Calculated properties

When the etch step (*Ge)(*GeH)2Ge(CH3) + HF(g) → (*Ge)(*GeH)GeF(CH3) + *GeH2 (HF breaking the Ge-Ge chain bond) on hydrogen-terminated germanium (110) with one Ge-H bond per top-layer atom (computational cell spanning 1.36 nm² in the surface plane) is calculated with r2SCAN+rVV10, the ZPE correction to E_a (adsorbed state → TS) is -0.11 eV, the vibrational zero-point correction to the saddle-point energy relative to the infinitely separated reactants is -0.06 eV, the ZPE correction to E_ads (before reaction) is 0.05 eV and the ZPE correction to the reaction energy (separated reactants → product) is 0.03 eV.

We ran r2SCAN+rVV10 on the reaction PHC(CH3)3* → PC(CH3)3* + H* (decomposition of an adsorbed fragment; the group's H moves to a surface Ge atom that is three or more bonds from its site, and its P atom bonds to a surface Si atom that is two bonds from its site) at the two atoms of one dimer (Si-PHC(CH3)3 and Si-H) on otherwise clean 2×1 surface of fully strained Si0.5Ge0.5(001) on Si, in-plane strain −2.0% (cell cross-section 2.36 nm² parallel to the surface) (remark: one random arrangement of the alloy) and found that its ZPE contribution to the activation energy is -0.10 eV and its zero-point vibrational energy (ZPVE) correction to the reaction energy is -0.02 eV.

We ran r2SCAN+rVV10 on the reaction O-Mn(C5H5)* + NH3 → O-Mn(NH2)* + CpH (co-reactant's ligand exchange; following O-H* + MnCp2 → O-Mn(C5H5)* + CpH; the grafted Mn is bonded to one O and one OH of the surface) on SiO2(101) surface (α-cristobalite) bearing 4.9 OH/nm² as single silanols (cell cross-section 1.63 nm² parallel to the surface) (remark: the reference surface isn't in its lowest form) and found that its zero-point vibrational energy (ZPVE) correction to the barrier height, measured from the adsorbed state is -0.15 eV, its ZPE contribution to the saddle-point energy relative to the separated reactants is -0.05 eV, its ΔZPE_ads before reaction is 0.10 eV and its zero-point vibrational contribution to the energy of reaction, from isolated reactants to isolated products is 0.03 eV.

We ran r2SCAN+rVV10 on the reaction B-N-H* + SiH2Cl2 → B-N-SiH2Cl* + HCl (next cycle's ligand exchange; following N-H* + BCl3 → N-BCl2* + HCl and then N-BCl2* + NH3 → N-BCl(NH2)* + HCl and then N-BCl(NH2)* + NH3 → N-B(NH2)2* + HCl; the grafted B is bonded to one NH of the surface) on β-Si3N4(0001) with 6.0 NH2 and 6.0 NH per nm² (1.50 nm² cell) and found that its ΔZPE (adsorbed reactants → transition state) is 0.00 eV, its ΔE_ZPE of the TS, referenced to infinitely separated reactants is 0.04 eV, its ZPE correction to E_ads (before reaction) is 0.03 eV and its vibrational zero-point energy of the separated products relative to the separated reactants is -0.11 eV.

When the etch step (*Si)3SiCl + NH3(g) → (*Si)3Si(NH2) + HCl(g) (NH3 replacing Cl) on chlorine-terminated silicon (111) with one Si-Cl bond per top-layer atom (computational cell spanning 1.15 nm² in the surface plane) is calculated with r2SCAN+rVV10, the ZPE correction to E_a (adsorbed state → TS) is 0.03 eV, the vibrational zero-point correction to the saddle-point energy relative to the infinitely separated reactants is 0.05 eV, the ZPE correction to E_ads (before reaction) is 0.02 eV and the vibrational zero-point energy of the separated products relative to that of the separated reactants is -0.10 eV.

When the reaction O-H* + GeCl4 → O-GeCl3* + HCl (first ligand exchange) on hydroxylated α-Al2O3(0001), with 15.3 bridging OH per nm² (1.37 nm² cell) is calculated with r2SCAN+rVV10, the ΔZPE (adsorbed reactants → transition state) is -0.03 eV, the ΔE_ZPE of the TS, referenced to infinitely separated reactants is -0.01 eV, the ZPE correction to E_ads (before reaction) is 0.01 eV and the vibrational zero-point energy of the separated products relative to the separated reactants is -0.13 eV.

We ran r2SCAN+rVV10 on the reaction SiF4(g) → SiF3* + F* (dissociative adsorption) at the two atoms of one dimer (bare Si and bare Si) on otherwise H-covered 3C-SiC(001)-2×1 (1.52 nm² cell) and found that its zero-point vibrational energy (ZPVE) correction to the barrier height, measured from the adsorbed state is 0.00 eV, its ZPE contribution to the saddle-point energy relative to the separated reactants is 0.02 eV, its ΔZPE_ads before reaction is 0.02 eV and its zero-point energy correction to the reaction energy from the separated reactants to the product is 0.05 eV.